Computed values

intermetallic CrCoNi₂ (No. 123) | DFT-PBEsol (remark: doubtful) | cell volume per atom: 11 Å3/atom